First-principles data

When the V$_{4}$SiC$_{2}$(130) surface (Cmcm) is calculated with DFT (r2SCAN), the WF is 4.47 eV.
We ran DFT (r2SCAN) on the Cu$_{2}$GaAlTe$_{4}$(110) surface (I-4) and found that its γ$_{surf}$ is 0.38 J m⁻².
We ran DFT (r2SCAN) on La$_{2}$W$_{2}$O$_{9}$ (P2$_{1}$/c) and found that its total (electronic + ionic) dielectric constant is 28.1.
When CuV(PO$_{4}$)$_{2}$ (P-1) is calculated with r2SCAN+U, the bulk modulus is 80 GPa.
When Sr$_{3}$Nd$_{4}$O$_{9}$ (Cc) is calculated with r2SCAN0, the formation energy from the elements is -3.38 eV per atom.
We ran DFT (r2SCAN) on Cr$_{2}$TiTe$_{4}$ (C2/m) and found that its modulus of rigidity is 34 GPa and its modulus of elasticity is 85 GPa.
We ran DFT (r2SCAN) on the (0001) surface of LaGaBi2 (P6/mmm) and found that its γ$_{surf}$ is 0.67 J m⁻².
When In6Se7 (P21/m) is calculated with DFT (PBEsol), the modulus of rigidity is 20 GPa and the modulus of elasticity is 51 GPa.
We ran r2SCAN+rVV10 on Sc$_{3}$P (Pnma) and found that its bulk modulus is 80 GPa.
When Cs$_{2}$KMoF$_{6}$ (Fm-3m) (wavelength: 165) is calculated with HSE06 with independent particles, at long wavelengths, the static refractive index (HSE06, independent-particle approximation) is 1.52 and the long-wavelength birefringence in the independent-particle approximation with HSE06 bands is 0.000.
When Ba$_{2}$S$_{3}$ (P2$_{1}$/c) is calculated with DFT (r2SCAN), the modulus of rigidity is 14 GPa and the modulus of elasticity is 36 GPa.
We ran G₀W₀@r2SCAN on MgGa$_{2}$SnN$_{4}$ (I-42m) and found that its G0W0 Fermi surface complexity factor for holes is 2.6, its G₀W₀ quasiparticle hole mass in the direction of smallest mass is 1.03 m_e, its G₀W₀ quasiparticle hole mass in the direction of largest mass is 1.08 m_e, its assured hole complexity factor (G0W0) is 2.6 and its assured hole DOS mass m$_{dh}$ from single-shot GW is 2.01 m_e.